| compound | case | theory | remark | core-level C 1s binding energy (from the vacuum level of the adsorbate-free surface, calibrated to one measured line) [eV] |
|---|---|---|---|---|
| α-cristobalite SiO2(101) surface with 4.9 single silanol groups per nm² | C atom (in a molecule with no bond to the surface; bonded to H, 2 C and Ru; one of 5 alike) of intact adsorbed (2,4-dimethylpentadienyl)(ethylcyclopentadienyl)ruthenium, coverage 0.61 per nm² | PBEsol ΔSCF on r2SCAN+rVV10 geometries | its lab check passed, but had no case like this | 290.30 |